Q: What does MS1 give for Cs2PdH6 (Fm-3m)?
A: The formation energy is -0.3 eV/atom.

Q: What does hybrid DFT (HSE06) give for CsRb<sub>2</sub>LiF<sub>4</sub> (Imm2)?
A: The calculated band gap is 7.0 eV.

Task: estimate the PET-OMat-S (machine-learned potential) result for In<sub>2</sub>Al<sub>3</sub>As<sub>2</sub>Sb<sub>3</sub> (R3m).
Answer: volume 30 Å³/atom

Task: estimate the DFT (r2SCAN) result for Hf<sub>2</sub>O (P-3m1).
Answer: volume 15 Å³/atom

Q: What does DFT (PBEsol) give for Mg₅SSeTe₃ (R3m)?
A: The hole mass (harmonic mean over directions) is 0.457 m_e, the shear modulus (Hill average) is 13.01 GPa, the Young's modulus (Hill average) is 35.25 GPa, the elastic constant C11 is 61.68 GPa and the elastic constant C12 is 30.82 GPa.

Q: What does optB88-vdW give for Pt<sub>2</sub>ZnAl (P4/mmm)?
A: The volume is 15 Å³/atom.

Q: What does hybrid DFT (HSE06) give for RuCu<sub>8</sub> (I4/mmm) (at 9 GPa)?
A: The volume is 12 Å³/atom.

Q: What does HSE12s give for PdNi<sub>2</sub>AgSn<sub>2</sub> (Cmmm) (+2.4% biaxial strain in the (100) plane)?
A: The calculated band gap is 0.0 eV.

Task: estimate the DFT (PBEsol) result for Pd4Zn2GaSn (P4/mmm).
Answer: volume 15 Å³/atom

Task: estimate the DFT (r2SCAN) result for InAl<sub>3</sub>P<sub>2</sub>Sb<sub>2</sub> (P-4m2).
Answer: formation energy -0.4 eV/atom

Task: estimate the DFT (r2SCAN) result for Mo2RhAg (Pmmm).
Answer: density of states within about 0.2 eV of the Fermi level 0.766 states/eV per atom and mean Fermi velocity 4.045 10⁵ m/s

Task: estimate the DFT (PBEsol) result for HfTi3Si2C6 (P3m1) (+1.5% biaxial strain in the (0001) plane).
Answer: energy relative to the unstrained cell 5.486 meV/atom and mean in-plane stress, positive in tension 4.622 GPa

Q: What does DFT (PBEsol) give for ScCuOS (R-3m)?
A: The calculated smallest direct gap is 1.611 eV.

Task: estimate the DFT (r2SCAN) result for chalcopyrite CuBSe<sub>2</sub> (-4.5% biaxial strain in the (100) plane).
Answer: calculated band gap 1.4 eV

Task: estimate the HSEsol result for MgZnSSe (R3m).
Answer: calculated smallest direct gap 2.609 eV

Q: What does hybrid DFT (HSE06) give for BaCu (R-3m) (remark: doubtful)?
A: The mean Fermi velocity is 3.887 10⁵ m/s.

Task: estimate the vdW-DF3-opt2 result for KTlHfF<sub>6</sub> (P312).
Answer: formation energy -3.3 eV/atom

Q: What does HSEsol give for YScCu<sub>2</sub> (P4/mmm)?
A: The density of states within about 0.2 eV of the Fermi level is 0.476 states/eV per atom and the mean Fermi velocity is 5.855 10⁵ m/s.

Task: estimate the DFT (PBEsol) result for AgTlGeF<sub>6</sub> (P312) (-4.5% biaxial strain in the (0001) plane, other dimensions held).
Answer: mean in-plane stress, positive in tension -5.314 GPa

Task: estimate the PBE0+SOC result for Mg<sub>4</sub>Pb<sub>2</sub>Se<sub>5</sub>S (C2/m).
Answer: volume 23 Å³/atom

Task: estimate the mBEEF result for RbScC<sub>2</sub>O<sub>6</sub> (R-3).
Answer: electron effective mass 1.30 m_e

Task: estimate the GLLB-SC result for Pb<sub>2</sub>SnSe<sub>2</sub>Te (P3m1).
Answer: calculated band gap 0.7 eV

Task: estimate the hybrid DFT (HSE06) result for Y<sub>4</sub>C<sub>2</sub>SbP (P-6m2) (on the lattice of Sc4C2SbP).
Answer: calculated band gap 0.0 eV

Q: What does DFT (r2SCAN) give for Ga4AlAs5 (R3m) (on the lattice of Ga4AlP5)?
A: The mean distance to the nearest neighbour is 2.362 Å and the mean distance from the As site to its 4 nearest neighbours is 2.363 Å.